Task: estimate the r²SCAN+rVV10 result for monoclinic CrSb₃Se₆S₂ in C2/m.
Answer: formation energy -0.37 eV per atom

Q: What does DFT-PBEsol give for tetragonal Fe₂WCSn in P4/mmm (ε_biax = -1% in the (001) plane)?
A: The density of states within about 0.2 eV of the Fermi level is 0.669 states/eV per atom, the spin polarisation near the Fermi level is -33.97 %, the largest spin moment on one atom is 1.724 μB, the orbital moment of the most magnetic element is 0.067 μB, the energy relative to the unstrained cell is 4.041 meV/atom and the mean in-plane stress, positive in tension is -5.155 GPa.

Task: estimate the DFT-HSE06 result for tetragonal YTiGe in P4/nmm.
Answer: bulk modulus 94 GPa

Task: estimate the DFT-PBEsol result for SrMg2As2O8 in R-3.
Answer: formation energy -2.12 eV per atom

Task: estimate the GLLB-SC result for a nanosheet of ScGeBiTe₄.
Answer: hole mass (harmonic mean over directions) 0.455 m_e

Task: estimate the vdW-DF-C09 result for orthorhombic mercury tetraborate (HgB₄O₇) in Cmcm.
Answer: electron effective mass 0.75 electron masses

Task: estimate the DFT-PBEsol result for monoclinic Ru₂MoAl₇Co in Cm.
Answer: density of states within about 0.4 eV of the Fermi level 0.529 states/eV per atom, spin polarisation near the Fermi level -33.62 %, shear modulus (Hill average) 69.92 GPa, Young's modulus (Hill average) 183.2 GPa, largest spin moment on one atom 1.099 μB and Poisson's ratio (Hill average) 0.310

Task: estimate the DFT-HSE06 result for orthorhombic In₂Al₂PAs₃ in Cmm2.
Answer: volume 24.8 Å³ per atom